Computed values

ordered Pt2Si0.5Ge0.5 (space group Cmmm), neutral missing germanium atom (V_Ge), supercell of 24 atoms
functional: DFT (PBE)
density of states within about 0.4 eV of the Fermi energy: 0.349 states/eV per atom

AlN (space group Fm-3m), Se substituting for N, 1 in 16
functional: r2SCAN meta-GGA
remark: doubtful: it includes the strain energy of another functional's geometry
substitutional energy: 9.91 eV

Ti2CN (space group R-3m), vanadium at the titanium position, 1 out of 14
functional: DFT (PBE)
density of states within about 0.4 eV of the Fermi energy: 0.345 states/eV per atom

ordered InP0.5Sb0.5 (space group P-4m2), neutral indium on the antimony site (In_Sb), 32-atom cell, μi = μi(pure element)
functional: PBE+D3(BJ)
remark: doubtful: it includes the strain energy of another functional's geometry
energy of formation: 1.40 eV